zinc-blende Si₀.₅Ge₀.₅ (F4̄3m, #216), Mnᵢ defect, an ordered alloy, charge +1, spin 2, about C3v symmetry, nucleus: Si with 1 Mn at 2.40 Å and 4 Ge at 2.40 to 2.47 Å, 2.4 Å from the atom with the most spin by HSE (remark: the isotropic part lacks core polarization) -> ²⁹Si principal hyperfine coupling constant (smallest in magnitude) 16.3 MHz, intermediate-magnitude principal value of the ²⁹Si hyperfine tensor 16.3 MHz, largest-magnitude principal component of A(²⁹Si) 20.4 MHz
Si₂N₂O (Cmc2₁, #36), B_{Si}-N_{O} complex, charge +1, spin 1/2, about C1 symmetry, nucleus: Si with 1 O at 1.60 Å and 3 N at 1.69 to 1.83 Å, 2.74 Å from the atom with the most spin by HSE (remark: the isotropic part lacks core polarization) -> ²⁹Si principal hyperfine coupling constant (smallest in magnitude) -27.8 MHz, intermediate-magnitude principal value of the ²⁹Si hyperfine tensor -28.3 MHz, largest-magnitude principal component of A(²⁹Si) -38.4 MHz
diamond cubic Si (Fd-3m), Se on Si's site next to interstitial H, charge 0, spin 1/2, about C3v symmetry, nucleus: Si with 3 Si at 2.34 to 2.35 Å and 1 Se at 2.45 Å, with the most spin, mean of 3 alike by HSE (remark: the cell is far too small for this state; the isotropic part lacks core polarization) -> ²⁹Si principal hyperfine coupling constant (smallest in magnitude) -14.7 MHz, intermediate-magnitude principal value of the ²⁹Si hyperfine tensor -14.8 MHz, largest-magnitude principal component of A(²⁹Si) -38.9 MHz
4H-SiC (P6₃mc, #186), B_{Si}-Cl_{C} complex, 4H polytype, charge -1, spin 1/2, on the hexagonal site of C and the quasi-cubic site of Si, about C1 symmetry, nucleus: Si with 3 C at 1.83 to 1.84 Å and 1 Cl at 2.44 Å, with the most spin by HSE (remark: the isotropic part lacks core polarization) -> ²⁹Si principal hyperfine coupling constant (smallest in magnitude) -65.7 MHz, intermediate-magnitude principal value of the ²⁹Si hyperfine tensor -65.8 MHz, largest-magnitude principal component of A(²⁹Si) -191 MHz